Simulation summary

* HgBe3Te4 (I-42m): HSEsol theoretical direct band gap 2.32 eV, theoretical E_gap with SO coupling 1.58 eV, calculated density 6.26 g/cm3, E_hull (compound itself excluded from the hull) 33 meV atom⁻¹
* monoclinic Ca3MgB8O16 (P2_1): GW (G0W0@r2SCAN) theoretical band-gap energy 9.2 eV